scheelite-type yttrium orthovanadate, (001) slab | DFT-r2SCAN | ionization potential 7.57 eV
Na10Ni7Al12O36 (#12), (001) slab | DFT-r2SCAN | ionization potential 1.59 eV
NaBaAlWO6 (#129), (001) slab | DFT-r2SCAN | ionization potential 5.36 eV
NaCaBiO4 (#62), (112) slab | DFT-r2SCAN | ionization potential 5.71 eV
γ′-vanadia (#62), (100) slab | DFT-r2SCAN | ionization potential 8.39 eV
CaAgF4 (I4/mcm), (112) surface | DFT-r2SCAN | ionization potential 7.24 eV
lithium nickel fluorosulfate (#2), (110) slab | r²SCAN+U | ionization potential 7.91 eV
pyrite-type SiN2, (100) slab | r²SCAN+rVV10 | ionization potential 6.14 eV